Sr$_{2}$AgAuPSb [Cm] by MS-B86bl (remark: doubtful) -> density of states within about 0.4 eV of the Fermi level 0.148 states/eV per atom